First-principles data

DFT (PBEsol) run on Zn3NaKO4 (Cm, #8), neutral Zn vacancy (site 3 of 3), 27-atom cell, from the pure elements finished: formation energy E_f = 4.8 eV
DFT (PBEsol) run on IrCr(100) surface (Pmma, #51), 6.3 Å film finished: surface energy per unit area = 3.0 J/m^2
HSE06 hybrid DFT run on RbCdIrCl6 (P312), (11-20) surface, 9.8 Å film finished: conduction band minimum below the vacuum level = 4.8 eV
mBJ run on Mg8SiGe3 (Pm-3m, #221), neutral Ge vacancy, 24-atom cell (remark: doubtful: the moment doesn't fit the electron count, so bands are partly filled on this k-mesh) finished: net spin magnetic moment per cell = 0.815 μB, maximum spin magnetic moment on a single atom = 0.014 μB
MACE-MPA-0 (machine-learned potential) run on Al2Ni2Co (R-3m, #166) finished: Voigt–Reuss–Hill shear modulus = 65.24 GPa, Young's modulus (Voigt–Reuss–Hill average) = 171.4 GPa, second-order elastic constant C11 = 247.6 GPa, second-order elastic constant C12 = 105.3 GPa, second-order elastic constant C13 = 84.65 GPa, second-order elastic constant C33 = 340.8 GPa
HSE06 hybrid DFT run on Hg3CdSTe3 (Amm2, #38), Sb incorporated on the S sublattice, 1 in 4 finished: energy of substitution = 1.2 eV
optPBE-vdW run on GaCoRhFe (F-43m, #216) (remark: doubtful: it includes the strain energy of another functional's geometry) finished: formation energy = -0.3 eV/atom
TASK run on IrPTe(001) surface (Pbca, #61), 12.2 Å film finished: E_vac − E_VBM = 4.9 eV
rVV10 run on HgPH3 (P2_1/m, #11) finished: median optical transition energy = 4.431 eV
r2SCAN meta-GGA run on In2Ag2Ca (Fmmm, #69), Zr incorporated on the Ca sublattice, 1 in 6 finished: average DOS within approximately ±0.4 eV of the Fermi level = 0.404 states/eV per atom
HSE12s run on CaCu2GeSe4 (I-42m), (100) surface, 9.1 Å film finished: conduction band minimum below the vacuum level = 3.8 eV
HSE03 run on Y5As3 (P-31m, #162) finished: average DOS within approximately ±0.4 eV of the Fermi level = 0.620 states/eV per atom
HSE06 hybrid DFT run on AlZn5Cu6 (Cmmm, #65) finished: average DOS within approximately ±0.4 eV of the Fermi level = 0.192 states/eV per atom
DFT (PBEsol) run on Zn2Mg2S3Se (Pm, #6), neutral Mg vacancy (next to 4 S), 32-atom cell (remark: doubtful: the moment doesn't fit the electron count, so bands are partly filled on this k-mesh) finished: net spin magnetic moment per cell = 1.426 μB, maximum spin magnetic moment on a single atom = 0.168 μB
r2SCAN meta-GGA run on Ge3Si2C (I-4m2, #119), neutral Ge vacancy (next to 4 Si), 54-atom cell finished: average DOS within approximately ±0.4 eV of the Fermi level = 0.100 states/eV per atom
HSE06 hybrid DFT run on Pd4LaSe2 (P4_2/mnm, #136), Te incorporated on the Se sublattice, 1 in 8 finished: energy of substitution = -0.1 eV